DFT results

formula  space group  system  method  remark  result  experimental value
InP  -  defect pair of a Zn-for-In substitution and a C-for-P substitution  HSE06  C_P–Zn_In(+3) has rearranged away from the named sites; C_P–Zn_In(+2) can rearrange into a lower defect; the host may rearrange around C_P–Zn_In(+2); at or just beyond a band edge in HSE06  (+3/+2) thermodynamic transition level above the valence band edge -0.06 eV; (+3/+2) thermodynamic transition level below the conduction band edge 1.42 eV  -
BiGaTeO6(10-10) surface  P312, no. 149  top layer Ga, then 2 O and, on the other side, top layer BiO2, then Te  r2SCAN  -  average surface energy 0.92 J/m2; average of the principal surface stresses (mean of both faces, tension positive) 0.4 N/m  -
Cd2GeSiAs4  I-4  O on As's site  r2SCAN+rVV10 with HSE06 band edges  -  E_ZPL (electron capture, initial charge 0) 0.62 eV; relaxation energy for electron capture in charge state 0 0.41 eV; mean phonon energy ħω for electron capture at q = 0 25 meV; Huang–Rhys factor (lower bound) for electron capture in the 0 charge state 16.3; classical barrier for nonradiative electron capture in the 0 charge state 0.03 eV  -
Mg3ZnO4  Pm-3m, no. 221  N-for-O substitution, crystallographic site 3d, (x, y, z) = (0.5, 0, 0)  r2SCAN with HSE06 band edges  -  number of unpaired electrons in the 0 charge state 1; number of unpaired electrons in the -1 charge state 0.00  -
Ba4CaS5(10-14) surface  R-3m, no. 166  top layer S, then Ba, S and Ba, from the bulk band edges  HSE06  -  electron affinity 2.72 eV  -
AlN  -  defect pair of interstitial N and interstitial N  HSE06  the host may rearrange around N_i–N_i(-4); N_i–N_i(-4) may not be converged  (-2/-4) thermodynamic transition level above the valence band edge 5.20 eV; (-2/-4) thermodynamic transition level below the conduction band edge 0.39 eV  -
CaF2  Fm-3m, no. 225  migration of the Al interstitial, fluorite-type, 1+ charge state  r2SCAN  -  migration energy (Em) for three-dimensional transport 1.12 eV  -
BeP2  P4_12_12, no. 92  neutral Be-site vacancy, Be-rich limit  r2SCAN  -  defect formation enthalpy ΔHf 3.73 eV  -
ScTi2N3  Immm, no. 71  -  r2SCAN  -  Ti–N nearest-neighbor distance 2.12 angstrom; Sc–N nearest-neighbor distance 2.16 angstrom  -
clinopyroxene MgGeO3  C2/c  Ge vacancy, in the growth that favours it most  r2SCAN with HSE06 band edges  further charges may be stable  formation energy (EF = Eg/2) 5.54 eV  -
SiO2  P-1  (001) surface, ending in O over Si, from the bulk band edges  r2SCAN  -  electron affinity 4.05 eV  SiO2 (phase not stated): electron affinity = 0.9 eV
Hf0.75Zr0.25O2  Pbca, no. 61  disordered solid solution  r2SCAN  -  average Hf–O nearest-neighbor distance 2.15 angstrom; average Zr–O nearest-neighbor distance 2.16 angstrom  -
chalcopyrite MgSnP2(101) surface  -  top layer a half-occupied layer of P, then Mg, P and Sn, from the bulk band edges  r2SCAN  -  ionization energy 4.99 eV  -
Ca3CoIrO6(11-20) surface  R-3c, no. 167  top layer 2 Ca, then 2 O  r2SCAN  -  filled surface-state level above Ev 0.11 eV; directionally averaged tensile surface stress 0.9 N/m  -
BaMgF4(110) surface  Cmc2_1, no. 36  top layer F, then Mg, from the bulk band edges  r2SCAN  -  ionization energy 8.53 eV  -
Bi10O12(SeO4)3  C2, no. 5  Zr-for-Bi substitution, 4c site (0.08, 0.5, 0.59)  HSE06  -  (+1/-1) thermodynamic transition level above the valence band edge 2.13 eV; (+1/-1) thermodynamic transition level below the conduction band edge 1.78 eV  -
Ag2TiF6  P42/mnm  interstitial F, in the growth that favours it most  r2SCAN with HSE06 band edges  further charges may be stable; Its formation energy is below zero at every Fermi level, so either the crystal takes up this defect in bulk, or a competing phase that would limit it isn't listed  E_form at the VBM (q = 0) -0.13 eV; E_form at the VBM (q = -1) 1.51 eV  -
CuCdGaS3  Cm, no. 8  Mg-for-Ga substitution  r2SCAN with HSE06 band edges  -  (0/-1) thermodynamic transition level above the valence band edge 0.53 eV; (0/-1) thermodynamic transition level below the conduction band edge 0.89 eV  -
K2B12F12(110) surface  C2/c, no. 15  top layer 2 F (out of 3 F), then a half-occupied layer of K, F (out of 3 F) and 2 B, from the bulk band edges  HSE06  -  electron affinity 3.14 eV  -
NiMn4O8  C2/m  (100) surface, ending in 2 O over Mn, from the bulk band edges  r2SCAN+U  -  electron affinity 5.05 eV  -
MgCd4S5  R3m  F on S's site, site 3a at 0 0 0.35  r2SCAN+rVV10 with HSE06 band edges  -  (+1/-1) thermodynamic transition level above the valence band edge 2.12 eV; (+1/-1) thermodynamic transition level below the conduction band edge 0.27 eV  -
antifluorite Na2Se  -  O-for-Se substitution, in the growth limit that most favours this defect  r2SCAN+rVV10 with HSE06 band edges  -  formation energy (EF = Eg/2) 0.94 eV  -
Mg2CdO3  P-3m1, no. 164  self-localized hole  r2SCAN  -  EST 0.39 eV; trap level above the valence band edge 1.25 eV; lattice distortion energy 0.86 eV; hopping energy barrier E_hop 0.16 eV  -
KO3(211) surface  I4/mcm, no. 140  top layer O, then 2 K, from the bulk band edges  HSE06  -  ionization energy 6.47 eV  -